hexagonal YGaO$_{3}$ (space group #185) was studied in DFT-HSE06, where its calculated band gap equals 4.71 eV.